- K3NaNb4O12 (Im-3m): mBJ calculated electronic band gap 2.45 eV
- ScMnGe (P4/nmm), (001) surface, 20.2 Å film: DFT-LDA net spin moment 0.72 μB per atom
- TiPd2Sn (I4/mmm): r²SCAN average DOS within approximately ±0.2 eV of the Fermi level 0.500 states/eV per atom, avg. Fermi velocity vF 3.170 10⁵ m/s
- Fe2Pt2PdNi3 (P4mm), Li substituting for Ni (next to 4 Fe, 6 Ni and 2 Pd), 1 in 12: r²SCAN average DOS within approximately ±0.4 eV of the Fermi level 0.630 states/eV per atom, electron spin polarization in an energy window around EF -50.89 %, total spin magnetic moment of the cell 38.65 μ_B, largest atomic spin magnetic moment 3.446 μ_B
- tetragonal calcium copper platinum germanide CaCuPtGe₂ (I4̄m2), (100) surface, 8.4 Å thick film: r²SCAN E_surf 1.01 J/m^2
- Zr12In2BiSb (Fm-3): optPBE-vdW (remark: doubtful: it includes the strain energy of another functional's geometry) alloy formation enthalpy from the Pm3̄ parent compounds Zr₆InBi and Zr₆InSb -5.718 meV per atom
- TaNb3Se8 (Imm2): r²SCAN+D3(BJ) density 6.785 g/cm^3, mean nearest-neighbour distance 2.590 Å, a-axis length 3.452 Å, length of lattice vector b 25.82 Å, unit-cell parameter c 5.994 Å, mean interatomic distance between tantalum and its 6 nearest neighbouring atoms 2.592 Å
- rhombohedral calcium manganese iodide Ca₂MnI₆ (R3̄): r²SCAN+rVV10 mean atomic volume 37.9 Å^3/atom
- tetragonal Pd₄Au₃Sn intermetallic (I4/mmm), (100) surface, 10.4 Å thick film: GGA-PBEsol E_surf 1.38 J/m^2
- monoclinic barium strontium aluminum arsenide Ba₂SrAl₂As₄ (C2/m), (010) surface, 6.2 Å thick film: GGA-PBEsol electron affinity (EA) 2.89 eV
- tetragonal Sc₅As₄Se (I4/m), (110) surface, 12.1 Å thick film: r²SCAN+D3(BJ)-ATM average DOS within approximately ±0.2 eV of the Fermi level 0.217 states/eV per atom
- La2Cu4Ge3As (P4mm), Bi substituting for Ge (site 1 of 3), 1 in 9: r²SCAN a-axis length 4.263 Å, unit-cell parameter c 10.25 Å, mean dopant–neighbour distance over the 5 closest atoms 2.739 Å, atomic volume change ΔΩ/Ω0 2.702 %
- MnFeCo3PtNi2 (P2/m): EV93 average DOS within approximately ±0.4 eV of the Fermi level 0.950 states/eV per atom, electron spin polarization in an energy window around EF -47.19 %, largest atomic spin magnetic moment 3.401 μ_B
- rhombohedral MgSnSi₂O₆ (R3), two-dimensional (2D) nanosheet, 2L: r²SCAN+rVV10 (remark: doubtful) VBM depth below vacuum 3.68 eV
- rhombohedral Co₃Cu intermetallic (R3̄m), (112̄0) surface, 3.7 Å thick film: MEAM (force field) E_surf 1.97 J/m^2
- trigonal cesium lead bismuth chloride CsPbBiCl₆ (P312): r²SCAN a-axis length 7.371 Å, unit-cell parameter c 7.543 Å